* monoclinic ordered MoS0.5Te1.5 (Pm): r2SCAN+rVV10 formation energy -0.5 eV atom⁻¹
* orthorhombic B2 Rh1 (Pmmn): r2SCAN formation energy -0.1 eV atom⁻¹
* tetragonal Mn5 Ta4 Y1 (P4/mmm): MS-PBEl (remark: doubtful: it includes the strain energy of another functional's geometry) formation energy -0.1 eV atom⁻¹
* SiAsS3 (C2/m): rev-vdW-DF2 formation energy -0.5 eV atom⁻¹
* tetragonal Ga2 Te3 (I4_1md): r2SCAN formation energy -0.4 eV atom⁻¹; vs measured: Ga2 Te3 (F-43m): formation enthalpy -199 kJ/mol, or -0.4125 eV/atom (298 K, calorimetry)
* trigonal Au1 Cu1 Ni2 Sn4 (P-3m1): MACE-MPA-0 (machine-learned potential) formation energy -0.2 eV atom⁻¹
* tetragonal Co8 Hf1 (I4/mmm): r2SCAN formation energy 0.0 eV atom⁻¹
* tetragonal Cu1 Pt2 Zr1 (I4/mmm): SevenNet-0 (machine-learned potential) formation energy -0.8 eV atom⁻¹
* tetragonal B2 Ca1 Fe2 (I4/mmm): HSE06 (remark: doubtful: it includes the strain energy of another functional's geometry) formation energy 0.1 eV atom⁻¹
* tetragonal PdS: r2SCAN formation energy -0.5 eV atom⁻¹; vs measured: formation enthalpy -75 kJ/mol
* orthorhombic Cu1 Ga4 Pd1 Ti2 (Amm2): WC (remark: doubtful: it includes the strain energy of another functional's geometry) formation energy -0.4 eV atom⁻¹
* triclinic C16H10HgN4O2 (P-1): LAK (remark: doubtful: it includes the strain energy of another functional's geometry) formation energy -0.1 eV atom⁻¹
* orthorhombic C1 Si1 W3 (Cmcm): optB88-vdW (remark: doubtful: it includes the strain energy of another functional's geometry) formation energy 0.0 eV atom⁻¹
* monoclinic Mg1 O3 Pd2 (C2/m): GAM (remark: doubtful: it includes the strain energy of another functional's geometry) formation energy -0.7 eV atom⁻¹
* Zr2NiAu (Pmc21): PBEsol formation energy -0.5 eV atom⁻¹
* Ni2CoAuSe8 (C2/m): PET-OMat-S (machine-learned potential) formation energy -0.2 eV atom⁻¹